orthorhombic TaCs3Se3Te in Cmc21 was studied in PBEsol, where its V/N equals 41.0 Å3/atom.
Within r2SCAN, tetragonal Al4Co2RhRu in I4/mmm (biaxial ε∥ = +1.5%, (001) plane) is found to have a strain energy of 6.904 meV per atom and a mean in-plane stress σ∥ (positive = tensile) of 5.907 GPa.
tetragonal BiNi6Ti in P4/mmm was studied in MACE-MPA-0 (machine-learned potential), where its elastic stiffness constant C44 equals 72.18 GPa, its isotropic Poisson ratio (VRH) equals 0.296, its longitudinal sound speed in the polycrystalline material equals 5.131 km/s, its aggregate shear-wave velocity VS equals 2.761 km/s and its θD from elastic constants equals 391.8 K.
Within r2SCAN, trigonal FeAcKH6 in P3m1 is found to have a V/N of 11.4 Å3/atom.
monoclinic CuZn2Gd2 in C2/m was studied in PBEsol, where its crystal density equals 8.340 g/cm3, its nearest-neighbor distance averaged over all atoms equals 2.660 Å, its unit-cell edge length a equals 9.912 Å, its b equals 4.377 Å, its c-axis length equals 10.47 Å and its cell angle beta (conventional cell) equals 116.8 deg.
Within HSE06+D3, triclinic C17H15NO4 in P1 (at 4.5 GPa) is found to have a calculated minimum direct band gap of 3.268 eV.
rhombohedral GaInCu2O4 in R-3m was studied in optB88-vdW (remark: doubtful), where its orientationally averaged effective hole mass (harmonic average) equals 1.438 m_0.
vacancy-ordered double perovskite Rb2SeBr6 (uniaxial strain ε = +2.4% along [111]) was studied in LDA, where its calculated minimum direct band gap equals 2.010 eV.